r²SCAN gives a neutral Au vacancy in L12 Cu3Au (Pm-3m) (32 atoms per supercell) a mean radial displacement of the defect's first coordination shell (positive outward) of -0.075 Å and a largest displacement magnitude among host-lattice atoms of 0.075 Å.
PBE+D3(BJ) gives a neutral Se vacancy (site 1 of 4) in ordered GaSe0.5S0.5 (P3m1) (48 atoms per supercell) a mean radial displacement of the defect's first coordination shell (positive outward) of -0.372 Å and a largest displacement magnitude among host-lattice atoms of 0.377 Å.
PBE gives a neutral Ba vacancy in Ba2NbSnO6 (P4/mmm) (30 atoms per supercell) a mean radial displacement of the defect's first coordination shell (positive outward) of 0.074 Å and a largest displacement magnitude among host-lattice atoms of 0.251 Å.
PBE gives a neutral Nb-on-Ta antisite defect in Ta2NbN3 (P-6m2) (24 atoms per supercell) a mean radial displacement of the defect's first coordination shell (positive outward) of 0.009 Å and a largest displacement magnitude among host-lattice atoms of 0.010 Å.
r²SCAN gives a neutral Co-on-Ni antisite defect (site 2 of 2) in CoNi3Si8 (Pmmm) (24 atoms per supercell) a mean radial displacement of the defect's first coordination shell (positive outward) of -0.021 Å and a largest displacement magnitude among host-lattice atoms of 0.023 Å.
r²SCAN predicts that a neutral S vacancy (4-fold site) in CdBiS2Br (C2/m) (30 atoms per supercell) has a mean radial displacement of the defect's first coordination shell (positive outward) of -0.086 Å and a largest displacement magnitude among host-lattice atoms of 0.335 Å.
PBE gives a neutral As vacancy (site 2 of 6) in ordered Ga0.5Al1.5BAs3 (Cm) (36 atoms per supercell) a mean radial displacement of the defect's first coordination shell (positive outward) of -0.407 Å and a largest displacement magnitude among host-lattice atoms of 0.481 Å.
PBEsol gives a neutral Ta-on-W antisite defect in YTaW4 (F-43m) (24 atoms per supercell) a mean radial displacement of the defect's first coordination shell (positive outward) of 0.020 Å and a largest displacement magnitude among host-lattice atoms of 0.023 Å.
PBE predicts that a neutral Cd vacancy in CdZn2Se3 (P3m1) (24-atom cell) has a mean radial displacement of the defect's first coordination shell (positive outward) of -0.207 Å and a largest displacement magnitude among host-lattice atoms of 0.245 Å.
PBEsol predicts that a neutral Cl vacancy in LiCl (Immm) (biaxial ε_∥ = +1.5% on (110), 54 atoms/cell) has a mean radial displacement of the defect's first coordination shell (positive outward) of -0.014 Å and a largest displacement magnitude among host-lattice atoms of 0.017 Å.
PBEsol predicts that a neutral Si vacancy (site 1 of 2) in NbTi3Si4 (Pmmm) ((001) biaxial strain ε = +1% (indexed on the ordered crystal's axes), 32 atoms per cell) has a mean radial displacement of the defect's first coordination shell (positive outward) of -0.026 Å and a largest displacement magnitude among host-lattice atoms of 0.098 Å.
PBEsol predicts that a neutral Co vacancy in L10 CoPt (P4/mmm) (32-atom cell) has a mean radial displacement of the defect's first coordination shell (positive outward) of -0.005 Å and a largest displacement magnitude among host-lattice atoms of 0.030 Å.
PBEsol predicts that a neutral N vacancy (next to 3 Si) in Ge3Si3N8 (P-6) (28-atom cell) has a mean radial displacement of the defect's first coordination shell (positive outward) of -0.086 Å and a largest displacement magnitude among host-lattice atoms of 0.090 Å.
PBEsol predicts that a neutral Fe vacancy (next to 8 Fe) in Mn3Fe5 (Im-3m) (32 atoms per supercell) has a mean radial displacement of the defect's first coordination shell (positive outward) of -0.065 Å and a largest displacement magnitude among host-lattice atoms of 0.065 Å.
r2SCAN+D3(BJ) gives a neutral S-on-Pt antisite defect in HfPtS2Se2 (Pm) (24 atoms per supercell) a mean radial displacement of the defect's first coordination shell (positive outward) of 0.041 Å and a largest displacement magnitude among host-lattice atoms of 0.295 Å.
r²SCAN predicts that a neutral Al vacancy (site 2 of 3) in NbWAl6 (Cmmm) (32 atoms per supercell) has a mean radial displacement of the defect's first coordination shell (positive outward) of -0.055 Å and a largest displacement magnitude among host-lattice atoms of 0.183 Å.